Computed values

In2ClI (No. 123) | GGA-PBE | formation energy from the elements: -0.66 eV/atom
MnFePtPd (No. 99) | LDA (remark: not the ground state) | density of electronic states g(E) within roughly 0.2 eV on either side of the Fermi level: 1.214 states/eV per atom | average v_F: 2.398 10⁵ m/s | spin polarization near the Fermi level: -74.43 % | maximum site-projected spin moment: 3.731 μB
CaCdF4 (No. 123) | GGA-PBE | volume per atom: 13.8 A^3/atom
Li4CaCdGe2 (No. 166), biaxial ε_∥ = +1%, (0001) plane | SevenNet-0 (machine-learned potential) | volume per atom: 18.1 A^3/atom